Simulation summary

| Compound | Space group | Method | Formation energy from the elements [eV atom⁻¹] | lab value |
|---|---|---|---|---|
| TiSBr | P3m1, #156 | r²SCAN+rVV10 | -1.47 | - |
| Li₂YBiI₆ | P2₁/m, #11 | r²SCAN+D4 | -1.23 | - |
| cubic ZrN | - | r2SCAN meta-GGA | -1.94 | formation enthalpy = -87 kcal/mol, or -1.89 eV/atom (298 K) |
| KAg₂TaS₄ | I-42m, #121 | r2SCAN meta-GGA | -0.87 | - |
| AgCa₂LaSe₄ | I4/mmm, #139 | r2SCAN meta-GGA | -1.88 | - |
| Li₃Nd₂LuSe₂S₄ | P-3m1, #164 | r2SCAN meta-GGA | -2.00 | - |
| SmRu₂SiN | Cmcm, #63 | DFT (PBE) | -0.76 | - |
| NaHg₃O₃Cl | R-3, #148 | r²SCAN+rVV10 | -0.77 | - |
| BiTaO4 | P2/c | r2SCAN meta-GGA | -2.40 | - |
| LaOBr | P4/nmm | DFT (PBE) | -2.98 | - |
| K₃Th₂Cl₉ | P6₃/mmc, #194 | r²SCAN+rVV10 | -2.22 | - |
| Sc₃Be₃Ge₂Si | P-6m2, #187 | r2SCAN meta-GGA | -0.65 | - |